First-principles data

At the PBEsol level, a neutral cobalt-on-palladium antisite in Ni$_{6}$PdCo$_{2}$ [C2/m, monoclinic] (36-atom supercell, elemental reference states) shows a defect formation energy of -0.1 eV.
According to HSE06, a neutral strontium-site vacancy (site 1 of 2) in Sr$_{3}$RaS$_{4}$ [Cmmm, orthorhombic] (32-atom supercell, elemental reference states) (remark: doubtful: it includes the strain energy of another functional's geometry) has a defect formation energy of 8.5 eV.
According to PBEsol, a neutral platinum-on-ruthenium antisite in Al$_{4}$PtCo$_{2}$Ru [Cmmm, orthorhombic] (32-atom supercell, elemental reference states) has a defect formation energy of -0.3 eV.
According to vdW-DF3-opt2, a neutral tantalum-site vacancy (next to 1 Ta, 3 Ti and 12 V) in V$_{8}$Ta$_{3}$Ti [P3m1, trigonal] (36-atom supercell, elemental reference states) (remark: doubtful: it includes the strain energy of another functional's geometry) has a defect formation energy of 5.4 eV.
According to MS0, a neutral platinum-site vacancy (site 5 of 5) in Zn$_{3}$AgPt$_{12}$ [P4/mmm, tetragonal] (32-atom supercell, elemental reference states) (remark: doubtful: it includes the strain energy of another functional's geometry) has a defect formation energy of 1.6 eV.
At the MACE-MPA-0 (machine-learned potential) level, a neutral nickel-site vacancy (next to 2 Ni, 2 Pd and 6 Si) in Ni$_{7}$PdGe$_{2}$Si$_{6}$ [Pm, monoclinic] (32-atom supercell, elemental reference states) shows a defect formation energy of 2.0 eV.
According to HSE06, a neutral copper-site vacancy in CuAuCaGe$_{2}$ [I-4m2, tetragonal] (25-atom supercell, elemental reference states) (remark: doubtful: it includes the strain energy of another functional's geometry) has a defect formation energy of 0.9 eV.
At the r2SCAN level, a neutral hydrogen interstitial defect in Ag$_{2}$Mg$_{3}$Sr [P6/mmm, hexagonal] (36-atom supercell, elemental reference states) shows a defect formation energy of -0.4 eV.
At the PBEsol level, a neutral Zn vacancy in Sc4Ni5Zn [P4/mmm] (40-atom cell, from the pure elements) shows a defect formation energy of 1.9 eV.
At the PET-MAD-S 1.6 (machine-learned potential) level, a neutral Au interstitial in rock-salt InAs [Fm-3m] (32-atom cell, As-rich) shows a defect formation energy of 0.1 eV.
According to r2SCAN, a neutral molybdenum-site vacancy (next to 6 S) in a sheet of Mo$_{3}$S$_{5}$Te (27-atom supercell, elemental reference states) (remark: doubtful: it includes the strain energy of another functional's geometry) has a defect formation energy of 7.2 eV.
At the HSE06 level, a neutral Cu-on-Ti antisite in HfTiCu2Ge4 [P4mm] (32-atom cell, from the pure elements) (remark: doubtful: it includes the strain energy of another functional's geometry) shows a defect formation energy of 3.1 eV.